Calculated properties

Formula; Space group; System; Method; Remark; Formation energy E_f [eV]
Mg2Zn4SSe5; P3m1; neutral Zn on the Mg site (site 1 of 2), 48 atoms per supercell, pure elements as reference; BEEF-vdW; -; 1.12
CrTi3C2N2; P4mm; neutral N vacancy defect (next to 4 Cr and 2 Ti), 32 atoms per supercell, pure elements as reference; GGA-PBEsol; -; 1.52
NbW3Mo2; P4/mmm; neutral W vacancy defect (next to 4 Mo and 4 W), 24 atoms per supercell, pure elements as reference; HSE06; doubtful: it includes the strain energy of another functional's geometry; 4.97
RhPt2Zn4; I4/mmm; neutral Zn vacancy defect, 28 atoms per supercell, pure elements as reference; PET-OMAD-S (machine-learned potential); doubtful: it relaxed to a cell whose proportions differ from the given one's by over 8%; 1.88